Compound & Space group & Case & Method & Remark & [ρ(B) − ρ(0)]/ρ(0) (orbital, B ⊥ J, mean of three axes, Bλ = 100 T nm) [%] & [ρ(B) − ρ(0)]/ρ(0) (orbital, B ⊥ J, mean of three axes, Bλ = 1000 T nm) [%] & Longitudinal orbital MR ratio [ρ(B) − ρ(0)]/ρ(0) at Bℓ = 100 T nm, three-axis mean [%] & Longitudinal orbital MR ratio [ρ(B) − ρ(0)]/ρ(0) at Bℓ = 1000 T nm, three-axis mean [%] \\
\hline
Ru$_2$BaP$_2$ & I4/mmm, No. 139 & r2SCAN lattice parameters and atomic positions & LAK + Boltzmann transport with a constant mean free path & not checked against measurements & 0.40 & 25 & 0.12 & 4.5 \\
Ca2Os3B5 & C2 & r2SCAN structure, axes b < c < a & r²SCAN with spin–orbit coupling + Boltzmann transport with a constant mean free path & not checked against measurements & 0.85 & 24 & 0.69 & 25 \\
rutile NbO2 & P42/mnm & r2SCAN structure & LAK + Boltzmann transport with a constant mean free path & not checked against measurements; the lattice has imaginary phonons at 295 K in one or more functionals & 0.20 & 12 & 0.16 & 7.5 \\
NaCl-type scandium bismuthide & - & r2SCAN lattice parameters and atomic positions & LAK + Boltzmann transport with a constant mean free path & not checked against measurements; without dispersion, so weakly bound layers or chains may lie too far apart & 1.2 & 69 & 0.10 & 1.8 \\
L12 AgPt$_3$ & Pm-3m, No. 221 & r2SCAN lattice parameters and atomic positions & r²SCAN + Boltzmann transport with a constant mean free path & not checked against measurements & 2.5 & 54 & 1.2 & 20 \\
PbCaLi & P-6m2, No. 187 & r2SCAN lattice parameters and atomic positions & PBEsol + Boltzmann transport with a constant mean free path & not checked against measurements & 1.4 & 38 & 0.30 & 3.5 \\
C14 WBe2 & P63/mmc & r2SCAN structure & HSE06 + Boltzmann transport with a constant mean free path & not checked against measurements & 3.1 & 90 & 1.8 & 39 \\
ScNiSi3 & Cmmm & r2SCAN structure, axes c < a < b & LAK + Boltzmann transport with a constant mean free path & not checked against measurements & 2.4 & 57 & 0.90 & 17 \\
NiLuSi$_2$ & Cmcm, No. 63 & r2SCAN-optimized geometry with lattice parameters a < c < b & LAK + Boltzmann transport with a constant mean free path & not checked against measurements & 1.9 & 45 & 0.85 & 16 \\
Ni$_7$Hf$_3$ & P-1, No. 2 & structure optimized with r2SCAN, axes chosen so that c > b > a & HSE06 + Boltzmann transport with a constant mean free path & not checked against measurements & 3.2 & 73 & 1.8 & 35 \\
Sn$_2$Cu$_2$Y & P4/nmm, No. 129 & r2SCAN lattice parameters and atomic positions & r²SCAN + Boltzmann transport with a constant mean free path & not checked against measurements & 4.5 & 73 & 2.8 & 34 \\
Ga$_2$NiLa & Cmmm, No. 65 & r2SCAN-optimized geometry with lattice parameters a < c < b & r²SCAN + Boltzmann transport with a constant mean free path & not checked against measurements & 2.3 & 55 & 1.3 & 26 \\
CaNi2P2 & I4/mmm & r2SCAN structure & r²SCAN + Boltzmann transport with a constant mean free path & not checked against measurements & 0.35 & 16 & 0.17 & 9.7 \\
ruthenium metal & - & r2SCAN lattice parameters and atomic positions & r²SCAN + Boltzmann transport with a constant mean free path & not checked against measurements & 0.43 & 15 & 0.096 & 2.9 \\
Ir$_2$La & Fd-3m, No. 227 & r2SCAN lattice parameters and atomic positions & r²SCAN with spin–orbit coupling + Boltzmann transport with a constant mean free path & not checked against measurements & 2.2 & 63 & 0.67 & 11 \\
platinum digermanide & Pnnm, No. 58 & r2SCAN cell and atomic positions, with b > a > c & r²SCAN with spin–orbit coupling + Boltzmann transport with a constant mean free path & not checked against measurements & 2.0 & 59 & 0.48 & 12 \\
thallium metal & Im-3m, No. 229 & r2SCAN lattice parameters and atomic positions & LAK + Boltzmann transport with a constant mean free path & not checked against measurements; the lattice has imaginary phonons at 295 K in one or more functionals & 0.84 & 19 & 0.71 & 10 \\
YRuSi & Pnma & r2SCAN structure, axes b < a < c & r²SCAN with spin–orbit coupling + Boltzmann transport with a constant mean free path & not checked against measurements & 1.8 & 50 & 0.56 & 12 \\
AlPt$_2$Mg$_3$ & Fd-3m, No. 227 & r2SCAN lattice parameters and atomic positions & r²SCAN with spin–orbit coupling + Boltzmann transport with a constant mean free path & not checked against measurements & 3.3 & 68 & 1.2 & 19 \\
Bi2Te3-type diindium tritelluride & R-3m, No. 166 & r2SCAN lattice parameters and atomic positions & HSE06 + Boltzmann transport with a constant mean free path & not checked against measurements; without dispersion, so weakly bound layers or chains may lie too far apart & 1.7 & 97 & 0.54 & 16 \\
Mo$_6$InSe$_8$ Chevrel phase & - & r2SCAN lattice parameters and atomic positions & PBEsol + Boltzmann transport with a constant mean free path & not checked against measurements & 2.2 & 59 & 1.4 & 36 \\
D022 titanium trialuminide & I4/mmm, No. 139 & r2SCAN lattice parameters and atomic positions & LAK + Boltzmann transport with a constant mean free path & not checked against measurements & 0.54 & 22 & 0.23 & 8.3 \\
NbNiTe5 & Cmcm & r2SCAN structure, axes a < b < c & PBEsol + Boltzmann transport with a constant mean free path & not checked against measurements; without dispersion, so weakly bound layers or chains may lie too far apart & 2.7 & 69 & 0.75 & 11 \\
YNiIn2 & Cmcm & r2SCAN structure, axes a < c < b & r²SCAN with spin–orbit coupling + Boltzmann transport with a constant mean free path & not checked against measurements & 1.7 & 35 & 0.37 & 8.1 \\